Calculated properties

InGaZnO4 in the amorphous phase, 10 O atoms (those within 4 Å of the defect) at an O vacancy (charge +2; the missing O was bonded to 2 Ga and 1 Zn; nearest metals Ga at 1.6 Å, Zn at 1.9 Å, Zn at 2.5 Å, Ga at 2.8 Å and Zn at 3.1 Å) by DFT-r2SCAN (remark: not checked against measurements; a learned potential made the glass; includes a lasting rearrangement of the glass; without the cell's charged background, about 0.2 eV higher per unit of positive charge) => mean initial-state chemical shift in O 1s binding energy with respect to the same sites in the defect-free host 0.38 eV